{"formula": "Ba2HgAsSb", "sg": "P21/m", "xc": "HSE03", "computed VBM–CBM gap [eV]": 0.62}
{"formula": "Cd3Mg3Se2Te4", "sg": "No. 156", "case": "+1% biaxial strain in (0001), no Poisson relaxation", "xc": "GLLB-SC", "computed VBM–CBM gap [eV]": 1.99}
{"formula": "MgZn4Se3Te2", "sg": "R3m", "case": "-1% biaxial strain in the (0001) plane", "xc": "HSE", "computed VBM–CBM gap [eV]": 1.53}
{"formula": "zinc-blende MgSe", "xc": "r²SCAN", "computed VBM–CBM gap [eV]": 3.34, "measured": "band gap = 4.0 eV (zincblende)"}